Calculated properties

YAg5 in F-43m, neutral Y-on-Ag antisite (6-fold site), 24-atom cell by r2SCAN -> average outward displacement of the defect's nearest neighbors 0.044 angstrom, largest atomic shift in the host crystal 0.182 angstrom